Computed values

[DFT (PBE)] C1 Ge1 Si1 Sn1 [R3m], P_C defect, 1 out of 7: lattice parameter along the a axis = 3.832 Å, cell parameter along the c axis = 18.66 Å, average distance from the dopant site to its nearest neighbor = 2.262 Å, volume change per atom = 3.929 %
[DFT-LDA] As2 Ga3 P1 (11-20) [P3m1], 7.9 Å thick film: E_surf = 0.86 J/m²